the orthorhombic Cd4ZnS5 (100) surface (Imm2, No. 44) (t_film = 4.0 Å) was studied in HSE06, where its ⟨d_NN⟩ equals 2.385 Å, its geometric slab thickness excluding atomic radii equals 2.538 Å and its shortest interatomic contact equals 2.256 Å. the monoclinic YAu4 (100) surface (C2/m, No. 12) (t_film = 10.0 Å) was studied in r2SCAN, where its ⟨d_NN⟩ equals 2.864 Å, its geometric slab thickness excluding atomic radii equals 8.899 Å and its shortest interatomic contact equals 2.782 Å. the rhombohedral Sc2Pd4ZnIn (10-10) surface (R-3m, No. 166) (t_film = 6.5 Å) was studied in r2SCAN, where its ⟨d_NN⟩ equals 2.638 Å, its geometric slab thickness excluding atomic radii equals 5.288 Å and its shortest interatomic contact equals 2.507 Å. Within PBEsol, the orthorhombic Rh2CoCu2Al5 (010) surface (Amm2, No. 38) (t_film = 6.3 Å) is found to have a ⟨d_NN⟩ of 2.490 Å, a geometric slab thickness excluding atomic radii of 4.613 Å and a shortest interatomic contact of 2.392 Å. the tetragonal ZrTiN2 (001) surface (I41/amd, No. 141) (t_film = 6.6 Å) was studied in r2SCAN, where its ⟨d_NN⟩ equals 2.140 Å, its geometric slab thickness excluding atomic radii equals 4.620 Å and its shortest interatomic contact equals 2.016 Å. The (110) surface of TiCrMnAl (F-43m) (4.2 Å film) was studied in r2SCAN (remark: doubtful), where its ⟨d_NN⟩ equals 2.589 Å, its geometric slab thickness excluding atomic radii equals 2.336 Å and its shortest interatomic contact equals 2.583 Å. Within HSE06, the beta-SrCN2 (11-20) surface (R-3m, No. 166) (t_film = 3.9 Å) is found to have a ⟨d_NN⟩ of 1.530 Å, a geometric slab thickness excluding atomic radii of 1.993 Å and a shortest interatomic contact of 1.222 Å. Within HSE06+D3, a sheet of monoclinic Pt2S3Se (P2/m, No. 10) (thickness 1 layer) is found to have a ⟨d_NN⟩ of 2.388 Å, a z_max − z_min of the atomic positions of 2.850 Å, a lattice constant a of 3.549 Å and a cell length b of 12.30 Å. Within HSE06, the cubic NaSrAs (110) surface (F-43m, No. 216) (t_film = 7.6 Å) is found to have a ⟨d_NN⟩ of 3.050 Å, a geometric slab thickness excluding atomic radii of 5.075 Å and a shortest interatomic contact of 3.035 Å. A (110) film of VNi (roughly 9 Å in thickness, a {100} face of the cubic parent, outermost nickel substituted with cobalt) was studied in PBEsol, where its ⟨d_NN⟩ equals 2.450 Å, its z_max − z_min of the atomic positions equals 7.065 Å and its nearest-neighbour distance from a substitution site to the rest of the slab equals 2.424 Å. A (10-10) film of MgYAl (thickness of about 9 Å, with substitution of the outermost Y by Sc) was studied in PBEsol, where its ⟨d_NN⟩ equals 2.892 Å, its z_max − z_min of the atomic positions equals 7.221 Å and its nearest-neighbour distance from a substitution site to the rest of the slab equals 2.758 Å. Within PBEsol, a (110) film of Zr2Al3 (roughly 9 Å in thickness, a {210} face of the cubic parent, outermost aluminum substituted with gallium) is found to have a ⟨d_NN⟩ of 2.800 Å, a z_max − z_min of the atomic positions of 8.283 Å and a nearest-neighbour distance from a substitution site to the rest of the slab of 2.687 Å.